compound & space group & theory & formation energy per atom [eV atom⁻¹] \\
\hline
ordered Mg0.4Zn0.6S0.6Se0.4 & R3m, rhombohedral & PBE & -1.0 \\